Simulation summary

Formula & System & Method & Remark & Result \\
\hline
bilayer of α-In2Se3 (fourfold side down) on α-In2Se3 (fourfold side up) midway between AcBbA BaAcB and AcBbA CbBaC stacking & stacking listed bottom to top, anions in uppercase & HSE06-D3(BJ) on r2SCAN+rVV10 geometries & not checked against measurements; sensitive to the layer spacing, which this method didn't relax & energy relative to AcBbA BaAcB stacking 24.70 meV per unit cell \\
bilayer of α-In2Se3-type Ga2Se3 (fourfold side down) on α-In2Se3-type Ga2Se3 (fourfold side up) in AcBbA CbBaC stacking & stacking listed bottom to top, anions in uppercase & LDA & not checked against measurements & energy relative to AcBbA BaAcB stacking -4.60 meV per unit cell; d_int (distance between the layers' facing atomic planes) 3.054 angstrom; rigid-layer shear mode frequency 13.9 1/cm; wavenumber of the rigid-layer breathing mode 21.8 1/cm \\